First-principles data

Q: What does HSE06 on r2SCAN geometries give for an In atom (neighbours O at 2.02, 2.05, 2.10, 2.13 and 2.59 Å; nearest metal Ga at 3.15 Å; 7.07 Å from the defect) at an O vacancy holding one H (charge 0; as H on metal; the missing O was bonded to 1 In, 1 Ga and 1 Zn; nearest metals Zn at 2.3 Å, Ga at 2.4 Å, In at 2.6 Å, Ga at 2.9 Å and Zn at 3.1 Å) in amorphous indium gallium zinc oxide with an atomic ratio of In:Ga:Zn = 1:4:1 (remark: a learned potential made the glass; this form is never the stable one in HSE06)?
A: The net s spin on the atom (in its PAW sphere) is 0.002 electrons, the net p spin on the atom (in its PAW sphere) is 0.001 electrons and the net d spin on the atom (in its PAW sphere) is 0.000 electrons.

Q: What does r2SCAN give for an In atom (neighbours O at 2.05, 2.14 and 2.16 Å; H at 1.91 Å; nearest metal Zn at 2.81 Å; 1.48 Å from the defect) at an O vacancy holding one H (charge 0; as H on metal; the missing O was bonded to 1 In, 1 Ga and 1 Zn; nearest metals In at 1.5 Å, Ga at 1.8 Å, Zn at 2.2 Å, Zn at 3.4 Å and Zn at 3.5 Å) in amorphous InGaZnO4 of low density (5.24 g/cm³) (remark: a learned potential made the glass; this form is never the stable one in HSE06)?
A: The net s spin on the atom (in its PAW sphere) is 0.023 electrons, the net p spin on the atom (in its PAW sphere) is 0.034 electrons and the net d spin on the atom (in its PAW sphere) is 0.016 electrons.

Task: estimate the r2SCAN result for a Zn atom (neighbours O at 1.94, 1.98, 2.05, 2.22 and 2.27 Å; nearest metal Ga at 3.12 Å; 3.34 Å from the defect) at an O vacancy with one H 3.6 Å away (charge 0; as H on metal; the missing O was bonded to 2 Ga and 1 Zn; the metals nearest to the vacant site are Ga at 1.6 Å, Ga at 1.8 Å, Zn at 2.1 Å, Ga at 3.2 Å and Ga at 3.3 Å) in amorphous ternary oxide containing gallium and zinc in a mole ratio of 2 to 1 (remark: a learned potential made the glass; this form is never the stable one in HSE06).
Answer: net s spin on the atom (in its PAW sphere) 0.003 electrons, net p spin on the atom (in its PAW sphere) 0.003 electrons and net d spin on the atom (in its PAW sphere) 0.005 electrons

Q: What does LAK on r2SCAN geometries give for an H atom (neighbours Zn at 1.59 Å (which has 3 O), Zn at 1.88 Å (4 O); nearest O at 2.56 and 2.62 Å) at an O vacancy holding one H (charge 0; as H on metal; the missing O was bonded to 4 Zn; nearest metals Zn at 1.9 Å, Zn at 1.9 Å, Zn at 2.2 Å, Zn at 2.7 Å and Zn at 2.9 Å) in amorphous ternary oxide containing gallium and zinc in a mole ratio of 1 to 5 (remark: a learned potential made the glass; it may ionize in a larger cell; this form is never the stable one in HSE06)?
A: The net s spin on the atom (in its PAW sphere) is 0.015 electrons.

Task: estimate the r2SCAN result for an H atom (neighbours Ga at 1.73 Å (which has 3 O), In at 1.91 Å (3 O); nearest O at 2.58 and 2.66 Å) at an O vacancy holding one H (charge 0; as H on metal; the missing O was bonded to 2 In and 1 Ga; nearest metals In at 1.7 Å, Ga at 2.0 Å, In at 2.2 Å, Zn at 3.8 Å and In at 3.9 Å) in amorphous indium gallium zinc oxide with an atomic ratio of In:Ga:Zn = 2:1:1 (remark: a learned potential made the glass; it may ionize in a larger cell; this form is never the stable one in HSE06).
Answer: net s spin on the atom (in its PAW sphere) 0.057 electrons

Q: What does HSE06 on r2SCAN geometries give for an H atom (neighbours Ga at 1.55 Å (which has 3 O), Zn at 2.01 Å (4 O); nearest O at 2.41 and 2.74 Å) at an O vacancy holding one H (charge 0; as H on metal; the missing O was bonded to 2 Ga and 1 Zn; nearest metals Ga at 1.5 Å, Zn at 2.0 Å, In at 3.0 Å, Zn at 3.2 Å and Zn at 3.3 Å) in amorphous indium gallium zinc oxide with an atomic ratio of In:Ga:Zn = 1:1:2 (remark: a learned potential made the glass; this form is never the stable one in HSE06)?
A: The net s spin on the atom (in its PAW sphere) is 0.003 electrons.